First-principles data

amorphous SiO2 surface with an OH density of 4.1 nm⁻², reaction O-H* + Ru(dmbd)(CO)3 → O-Ru(CO)3(dmbd·H)* (Ru(dmbd)(CO)3 = tricarbonyl(2,3-dimethylbutadiene)ruthenium) at a full inhibitor layer of acetic acid (bound by AcOH + OH* → C2H3O2* + H2O; 3.4 per nm²), less one molecule per cell,, 1.45 nm² surface unit cell by rev-vdW-DF2//r2SCAN+rVV10 (remark: not checked against measurements; one patch of a glass that a learned potential made; the slab has a lower form) → transition-state energy (relative to the separated reactants) 0.70 eV, activation barrier (from the adsorbed state) 1.35 eV, reaction energy (from the separated reactants to the adsorbed products) -0.26 eV